First-principles data

Calculations on an O atom (in OH; bonded to H, and to Si of the surface) of reacted acetylacetone (enol) (split into C5H7O (on Si) and OH (on Si)) on p(2×2) asymmetric-dimer reconstruction of clean Si(100) (θ = 0.85 nm⁻²) with PBEsol ΔSCF on r2SCAN+rVV10 geometries (remark: not checked against measurements; other products may be lower) yield a core-level O 1s binding-energy shift (relative to O bonded to H and C in gaseous Hacac) of -1.72 eV.

With r²SCAN, we obtain for an In atom (neighbours O at 2.08, 2.10, 2.11 and 2.38 Å; nearest metal Ga at 3.04 Å; 1.92 Å from the defect) at an O vacancy (charge +1; the missing O was bonded to 1 In and 1 Ga; nearest metals Ga at 1.9 Å, In at 1.9 Å, In at 3.2 Å, Zn at 3.5 Å and Zn at 3.9 Å) in low-density amorphous structure of InGaZnO<sub>4</sub> at 4.75 grams per cubic centimetre (remark: not checked against measurements; a learned potential made the glass; this method's Ga and In couplings were 30 to 70% too small in two measured radicals; the isotropic part lacks core polarization; this form is never the stable one in HSE06) an isotropic ¹¹⁵In hyperfine coupling of 1480 MHz, a principal ¹¹⁵In hyperfine value (smallest in size) of 1407 MHz, a principal ¹¹⁵In hyperfine value (middle in size) of 1411 MHz and a principal ¹¹⁵In hyperfine value (largest in size) of 1623 MHz.

Calculations on gaseous ZrMe4 (name: tetramethylzirconium) with binary-encounter-Bethe (BEB) theory on Hartree-Fock orbitals with an ωB97M-V threshold (remark: not checked against measurements; Hartree-Fock's electronic state may differ from DFT's) yield a total electron-impact ionization cross section at 10 eV of 0.238 Å², a total electron-impact ionization cross section at 12 eV of 1.29 Å², a total electron-impact ionization cross section at 15 eV of 3.12 Å², a total electron-impact ionization cross section at 20 eV of 7.43 Å², a total electron-impact ionization cross section at 30 eV of 12.9 Å² and a total electron-impact ionization cross section at 50 eV of 17.0 Å².

With r²SCAN, we obtain for P42/nmc-phase HfO<sub>2</sub> whose cation sites are 3.12% Ca and whose O sites are 1.56% vacant, the vacancies compensating the dopant (lattice-matched to the polar phase's (111) plane under +3% biaxial strain, own minimum-energy orientation, cation disorder from a single Hf<sub>31</sub>CaO<sub>63</sub> SQS) (remark: not checked against measurements; the tetragonal cell is distorted, and is tetragonal only on average) a shortest edge of the pseudocubic cell of 5.112 Å, a middle edge of the pseudocubic cell of 5.150 Å and a longest edge of the pseudocubic cell of 5.208 Å.

With r2SCAN ΔSCF on r2SCAN+rVV10 geometries, we obtain for an O atom (in a molecule with no bond to the surface; bonded to C and Si; accepting an H bond from O) of intact adsorbed SiMe3(OEt) on non-crystalline SiO<sub>2</sub> carrying 4.1 OH per nm² of surface (θ = 0.69 nm⁻²) (remark: its lab check passed, but had no case like this; one small patch, and a learned potential made the glass; the surface is metastable, as it has a lower form) a core-level O 1s binding energy (from the vacuum level of the adsorbate-free surface, calibrated to one measured line) of 537.58 eV, a core-level O 1s binding-energy shift (relative to the substrate's own line) of -0.63 eV, an initial-state part of the O 1s shift (relative to the substrate's own line) of -0.46 eV and a final-state (screening) part of the O 1s shift (relative to the substrate's own line) of -0.17 eV.

With r2SCAN+rVV10 on r2SCAN geometries, we obtain for interstitially incorporated Cu in amorphous ZrO<sub>2</sub> (charge q = +2, average of all cells) (remark: not checked against measurements; a learned potential made the glass) a barrier to migrate 10 Å from its lowest site of 2.74 eV.

With r²SCAN, we obtain for interstitially incorporated Si in amorphous MoN (relaxation started from the biggest holes in the network, averaged over sites) (remark: a learned potential made the glass) a Bader charge of Si (at the easiest hop's saddle) of 1.92 e, a Bader volume of Si (at the easiest hop's saddle) of 7.8 Å³, a magnetic moment of Si (at the easiest hop's saddle) of 0.0 μB and a distance from Si to its nearest atom (at the easiest hop's saddle) of 1.75 Å.

With HSE06 on r2SCAN geometries, we obtain for an In atom (bonded to 5 O and 1 H; to 6 O without the defect; 2.19 Å from the defect) at an O vacancy holding one H (charge +1; as H on metal; the missing O was bonded to 2 In and 2 Zn; nearest metals Zn at 2.0 Å, In at 2.2 Å, In at 2.2 Å, Zn at 2.5 Å and Zn at 3.5 Å) in a-InGaZnO (In:Ga:Zn = 2:1:1) (remark: such values missed their lab check, which had only other elements; a learned potential made the glass) a quadrupole coupling C_Q of ¹¹⁵In of -280 MHz.

Calculations on the gas-phase reaction YH3 → YH2 + H with a collision-limit estimate on CCSD(T)//PBE0-D3(BJ) (remark: not checked against measurements) yield a log10 of an upper bound on the high-pressure rate constant in s⁻¹ (200 °C) of -17.5, a log10 of an upper bound on the high-pressure rate constant in s⁻¹ (300 °C) of -11.6 and a log10 of an upper bound on the high-pressure rate constant in s⁻¹ (400 °C) of -7.5.

With a collision-limit estimate on CCSD(T)//PBE0-D3(BJ), we obtain for the gas-phase reaction SbH2(OiPr) → SbH2 + OiPr (remark: not checked against measurements) a log10 of an upper bound on the high-pressure rate constant in s⁻¹ (200 °C) of -12.2, a log10 of an upper bound on the high-pressure rate constant in s⁻¹ (300 °C) of -6.9 and a log10 of an upper bound on the high-pressure rate constant in s⁻¹ (400 °C) of -3.1.

With ωB97X-D3(BJ), we obtain for gaseous SnH2(PH3)⁻ (doublet, in loosely held pieces, anion of: dihydrido(phosphine)tin) a zero-point energy of 0.948 eV, a lowest harmonic wavenumber of 40 cm-1 and a highest harmonic wavenumber of 2483 cm-1.

Calculations on the dissociation of Re(OH)<sub>2</sub>⁺ into Re(OH) and OH⁺ in the gas phase with ωB97M-V//ωB97X-D3(BJ) (remark: not checked against measurements; a ground state's spin is unsure) yield a dissociation energy at 0 K of 9.90 eV.

With B2GP-PLYP-D3(BJ)//ωB97X-D3(BJ), we obtain for the gas-phase dissociative electron attachment e⁻ + GaCl(NEtMe) → Ga(NEtMe) + Cl⁻ (remark: not checked against measurements) a thermochemical threshold energy at 0 K of -1.05 eV.

With RPBE + a Boltzmann size-effect model, we obtain for L10 CuAu (P4/mmm, no. 123) (single-crystalline, specularity parameter p = 0, average over crystal orientations) (remark: not checked against measurements; its bulk resistivity comes from a calculation that missed its lab check; the lattice has imaginary phonons at 295 K in one or more functionals) a square-wire resistivity at 295 K (5 nm wide) of 19.4 μΩ cm, a square-wire resistivity at 295 K (10 nm wide) of 11.5 μΩ cm, a square-wire resistivity at 295 K (20 nm wide) of 7.40 μΩ cm and a square-wire resistivity at 295 K (50 nm wide) of 4.91 μΩ cm.

With r2SCAN+rVV10 on rev-vdW-DF2 geometries, we obtain for an ordered monolayer of the carboxylic acid C5H10O2 (R-COOH → RCOO* + H*, R = butyl, H* on a surface anion) on clean monoclinic ZrO<sub>2</sub>(-111) (2.25 molecules/nm², 1 per cell) (remark: this kind of calculation missed its lab check; such changes were mostly too negative) a change in work function on coating (the step in the vacuum level, with no band bending) of -1.39 eV.

With harmonic transition-state theory on rev-vdW-DF2, we obtain for CHNH(ads) → CH(ads) + NH(ads) on C54-phase TiSi<sub>2</sub>(111) with Si termination (remark: this method missed its lab check on barriers; the surface itself rearranges) a log10 of the forward rate constant in s⁻¹ (200 °C) of 3.2, a log10 of the forward rate constant in s⁻¹ (300 °C) of 4.9, a log10 of the forward rate constant in s⁻¹ (400 °C) of 6.2 and a log10 of the backward rate constant in s⁻¹ (300 °C, per site at unit coverages) of 0.7.

Calculations on an As dangling bond (backed by one Al, one Ga and one In) (charge +1; 0.9 Å into the In0.5Ga0.5As from the interface; nearest its centre are As at 0.0 Å, As at 2.5 Å and Ga at 2.6 Å) in a stack of overlayer of Al<sub>2</sub>O<sub>3</sub> on (001)-oriented In<sub>0.5</sub>Ga<sub>0.5</sub>As terminated by arsenic atoms with PBEsol on HSE06 geometries (remark: atoms' shifts narrowly missed their lab check; one small model of the interface; the alloy is an ordered stand-in; atoms move off their sites; the defect has rebonded away from its first site) yield an initial-state As 3d binding-energy shift caused by the defect (one atom 4.0 Å from the defect's centre, the highest in value of 3 sorts there) of 0.21 eV, an initial-state O 1s binding-energy shift caused by the defect (one atom 4.0 Å from the defect's centre) of 0.16 eV, an initial-state Al 2p binding-energy shift caused by the defect (one atom 4.1 Å from the defect's centre, the lower in value of 2 sorts there) of 0.11 eV and an initial-state Al 2p binding-energy shift caused by the defect (one atom 4.1 Å from the defect's centre, the higher in value of 2 sorts there) of 0.28 eV.

Calculations on the gas-phase ion-pair formation e⁻ + AcOnBu → CH3CH2CH2CH2O⁻ + CH3CO⁺ + e⁻ (parent molecule: butyl acetate) with B2GP-PLYP-D3(BJ)//ωB97X-D3(BJ) (remark: not checked against measurements) yield a thermochemical threshold energy at 0 K of 9.40 eV.

Calculations on 1T-ZrSe<sub>2</sub> (monolayer, free-standing), defect: Cl adatom with dielectric-dependent range-separated hybrid r2SCAN (remark: such values missed their lab check) yield a transition level above valence band (+1/-1) of 0.57 eV, a transition level below conduction band (+1/-1) of 1.25 eV and a transition level relative to the vacuum level (+1/-1) of -5.92 eV.

Calculations on the complex formed by hydrogen at an interstitial site and interstitial oxygen in HfZrO<sub>4</sub> (Pc, no. 7) (polar orthorhombic phase, Hf and Zr in alternate (001) planes, charge 0, spin 1/2, about C1 symmetry, nucleus: Hf with 8 O at 2.10 to 2.64 Å, 2.13 Å from the atom with the most spin) with DD-PBE0 on HSE06 geometries (remark: this charge is never the stable one; the isotropic part lacks core polarization) yield an isotropic ¹⁷⁷Hf hyperfine coupling a of -11.7 MHz and an axial ¹⁷⁷Hf hyperfine coupling b (A∥ = a + 2b) of 0.59 MHz.

With RPBE//r2SCAN+rVV10, we obtain for the ligand transfer F* + Hhfac → hfac* + HF, which hands hfac to a top In atom (originally bonded to 6 F) on (01-12) surface of InF<sub>3</sub> (1.17 nm^2 surface supercell) (remark: not checked against measurements) an adsorption energy before reaction (negative if bound) of 0.13 eV, a reaction energy (from the separated reactants to the adsorbed products, before desorption) of 0.67 eV and a reaction energy (from the separated reactants to the separated products, in the surface's lowest form found) of 0.58 eV.

With RPBE//rev-vdW-DF2, we obtain for Al(Me-amd)(CH3)2 adsorbed on Al/Ni-terminated NiAl(110) (Me-amd: N,N'-dimethylacetamidinate) (remark: the same calculation in rev-vdW-DF2 missed its lab check) an adsorption energy (negative if bound) of 0.41 eV and a formation energy (against Al(s), CH4(g), NH3(g) and H2(g)) of 6.05 eV.

Calculations on a Ga atom (bonded to 6 O; 3.28 Å from the defect) at an O vacancy holding two H (charge 0; as two H on metals; the missing O was bonded to 3 Ga; nearest metals Ga at 1.8 Å, Ga at 1.8 Å, Ga at 2.5 Å, Ga at 3.1 Å and Ga at 3.5 Å) in a-Ga<sub>2</sub>O<sub>3</sub> with r²SCAN (remark: not checked against measurements; a learned potential made the glass; with the core hole its sign may differ) yield an initial-state Ga 1s binding-energy shift (relative to its element's mean in the defect-free film) of -0.39 eV and an initial-state Ga 1s binding-energy shift (relative to the same atom without the defect) of 0.12 eV.

With HSE06 (relaxed in HSE06), we obtain for F on O's site in amorphous In-Ga oxide (In:Ga = 2:1) (mean over sites, Fermi level at the conduction band minimum, against ½F2 and ½O2) (remark: a learned potential made the glass; not checked against measurements; some of its traps are shallow in r2SCAN, and may ionise in a larger cell) a formation energy (charge -1) of 1.18 eV.